Task: estimate the r²SCAN+U and HSE06 result for triclinic Sr4CoMn2O9 (P1, No. 1) (remark: signs depend on the cell's orientation).
Answer: e31 0.02 C/m², e32 0.05 C/m², e33 -0.03 C/m², e34 -0.12 C/m², e35 -0.02 C/m² and e36 0.00 C/m²